Calculated properties

When a lone Al atom adsorbed on Au(111) with both in-plane lattice constants expanded by 3% is calculated with transition-state theory on PBEsol with r²SCAN+rVV10's prefactor (remark: not checked against measurements; the adatom is metastable, as it's lower once it enters or rearranges the surface; only a scale, as the barrier is under 3 kT), the single-path hopping rate in the most favorable direction at 250 °C is 3.9e+11 s⁻¹ and the single-path hopping rate in the most favorable direction at 400 °C is 7.1e+11 s⁻¹. When a single W adatom on Cu(111) with Mg in a quarter of its top layer is calculated with transition-state theory on RPBE with r²SCAN+rVV10's prefactor (remark: not checked against measurements; functionals disagree on its spin; the added element's arrangement is assumed), the single-path hopping rate in the most favorable direction at 25 °C is 0.21 s⁻¹, the single-path hopping rate in the most favorable direction at 100 °C is 89 s⁻¹, the single-path hopping rate in the most favorable direction at 250 °C is 88000 s⁻¹ and the single-path hopping rate in the most favorable direction at 400 °C is 4e+06 s⁻¹. We ran transition-state theory on PBEsol with r²SCAN+rVV10's prefactor on a lone Pt adatom on biaxially stretched single-layer WS<sub>2</sub> (3% tensile strain) (remark: the same calculation in r2SCAN+rVV10 missed its lab check on barriers) and found that its single-path hopping rate in the most favorable direction at 25 °C is 0.0097 s⁻¹, its single-path hopping rate in the most favorable direction at 100 °C is 8.8 s⁻¹, its single-path hopping rate in the most favorable direction at 250 °C is 21000 s⁻¹ and its single-path hopping rate in the most favorable direction at 400 °C is 1.6e+06 s⁻¹. We ran transition-state theory on PBEsol with r²SCAN+rVV10's prefactor on N/Ta(100) (single adatom) (remark: the same calculation in r2SCAN+rVV10 missed its lab check on barriers) and found that its single-path hopping rate in the most favorable direction at 25 °C is 1.5e-14 s⁻¹, its single-path hopping rate in the most favorable direction at 100 °C is 3.6e-09 s⁻¹, its single-path hopping rate in the most favorable direction at 250 °C is 0.0049 s⁻¹ and its single-path hopping rate in the most favorable direction at 400 °C is 12 s⁻¹. We ran transition-state theory on RPBE with r²SCAN+rVV10's prefactor on one Mg adatom on a bare (010)-oriented NiSi surface (Pnma cell with its shortest axis along b) (remark: the same calculation in r2SCAN+rVV10 missed its lab check on barriers; probably depends on the cell's size; the thin slab distorts; the surface is metastable, as it has a lower form) and found that its single-path hopping rate in the most favorable direction at 25 °C is 3900 s⁻¹, its single-path hopping rate in the most favorable direction at 100 °C is 260000 s⁻¹, its single-path hopping rate in the most favorable direction at 250 °C is 3e+07 s⁻¹ and its single-path hopping rate in the most favorable direction at 400 °C is 4.3e+08 s⁻¹. When a single Au adatom on monolayer h-BN under 3% of biaxial tension is calculated with transition-state theory on rev-vdW-DF2 (remark: the same calculation in r2SCAN+rVV10 missed its lab check on barriers; the prefactor is assumed, and may be tenfold off; only a scale, as the barrier is under 3 kT), the single-path hopping rate in the most favorable direction at 25 °C is 1.7e+12 s⁻¹, the single-path hopping rate in the most favorable direction at 100 °C is 2.7e+12 s⁻¹, the single-path hopping rate in the most favorable direction at 250 °C is 5.1e+12 s⁻¹ and the single-path hopping rate in the most favorable direction at 400 °C is 7.8e+12 s⁻¹. We ran transition-state theory on PBEsol on Hf/Ru(10-10) (single adatom) (remark: the same calculation in r2SCAN+rVV10 missed its lab check on barriers; the search for paths was incomplete; only a scale, as the barrier is under 3 kT) and found that its single-path hopping rate in the most favorable direction at 25 °C is 1e+11 s⁻¹, its single-path hopping rate in the most favorable direction at 100 °C is 1.8e+11 s⁻¹, its single-path hopping rate in the most favorable direction at 250 °C is 3.4e+11 s⁻¹ and its single-path hopping rate in the most favorable direction at 400 °C is 4.8e+11 s⁻¹. When a lone Y ad-atom directly on MgO(100), with no layer in between is calculated with transition-state theory on PBEsol with r²SCAN+rVV10's prefactor (remark: the same calculation in r2SCAN+rVV10 missed its lab check on barriers; the program warned about an electronic state), the single-path hopping rate in the most favorable direction at 25 °C is 1.4 s⁻¹, the single-path hopping rate in the most favorable direction at 100 °C is 370 s⁻¹, the single-path hopping rate in the most favorable direction at 250 °C is 210000 s⁻¹ and the single-path hopping rate in the most favorable direction at 400 °C is 7.3e+06 s⁻¹.